mTASK predicts that Bi2AsS2 (space group C2/m, monoclinic) has a calculated band gap of 0.98 eV.